Computed values

* wurtzite lithium bromide: HSE06@PBE calculated energy band gap 6.1 eV; vs expt.: LiBr (NaCl structure, Fm-3m): band gap = 7.6 eV
* thenardite (sodium sulfate), +1.5% biaxial strain in the (001) plane: PET-OMAD-S (machine-learned potential) strain energy Es 1.490 meV per atom, avg. in-plane stress (+ = tension) 1.169 GPa
* δ-WN in P-6m2: PBEsol+SOC DOS near EF (about ±0.2 eV) 0.509 states/eV per atom, average band velocity magnitude at EF 6.831 10⁵ m/s
* ilmenite cadmium titanate, +2% biaxial strain in the (0001) plane: DFT (PBEsol) lowest optical phonon frequency at Γ (imaginary shown as negative) 110.2 cm⁻¹, average high-frequency dielectric constant 5.833, n∞ (orientational average) 2.415, birefringence (ne − no) -0.212
* ordered Mg0.25Cd0.25Zn0.5O in Pm, +1% biaxial strain in the (100) plane: DFT (PBE) lattice parameter along the a axis 4.661 Å, lattice parameter b 3.378 Å, lattice parameter c 6.814 Å, density 5.131 g/cc, avg. NN distance rNN 2.027 Å, minimum first-shell coordination distance d_min of Zn 2.002 Å
* MgSnN2 in P3m1: RPBE (remark: without LO-TO splitting) maximum zone-center phonon frequency (no LO-TO splitting) 623 cm⁻¹
* La2Mg17 in R-3m: PET-OMat-S (machine-learned potential) bulk elastic modulus 38 GPa
* Ga3B3N5As in P3m1: DFT (PBEsol) (remark: doubtful) DOS near EF (about ±0.4 eV) 0.109 states/eV per atom
* BiScO3 in I4/mcm: DFT (r2SCAN) electron effective mass m* 0.32 m0
* ScRh3Co3P4 in Pm, -1.2% uniaxial strain along [010]: PET-OMat-S (machine-learned potential) volume per atom 13 Å^3/atom
* HfZrTiO6 in P3m1: MACE-MPA-0 (machine-learned potential) volume per atom 11 Å^3/atom
* Sb4PO4I in C2/m: DFT (PBEsol) DOS near EF (about ±0.2 eV) 0.030 states/eV per atom
* FePtPd3Ni3 in P-4m2, +0.75% shear strain between [001] and [100]: DFT (PBE) net magnetic moment μ 0.8 μ_B/atom
* SnGe13 in Cm: DFT-LDA ΔEf 0.0 eV/atom
* TlBiTe2 in R-3m: DFT-LDA lowest optical phonon frequency at Γ (imaginary shown as negative) 54.09 cm⁻¹
* MoSSe, two-dimensional (2D) nanosheet: DFT (PBEsol) lattice parameter along the a axis 3.203 Å, lattice parameter b 5.540 Å, avg. NN distance rNN 2.430 Å, separation of the outermost nuclei along the surface normal 3.363 Å